Simulation summary

product complex of the gas-phase reaction Hf(MeCp)2(CH3)2 + Si(NH2)4 → Hf(MeCp)(CH3)2(NH2) + Si(NH2)3(cyclo[C(CH3)CHCHCHCH]), singlet; second reactant: a molecular model of an amino group; surface modeled: silicon nitride
functional: ωB97X-D3(BJ)
Hf-C distance (bond that the reaction breaks): 4.41 Å
Hf-C Mayer bond order (bond that the reaction breaks): 0.00
Si-N distance (bond that the reaction breaks): 1.98 Å
Si-N Mayer bond order (bond that the reaction breaks): 0.76
Hf-N distance (bond that the reaction forms): 2.30 Å
Hf-N Mayer bond order (bond that the reaction forms): 0.56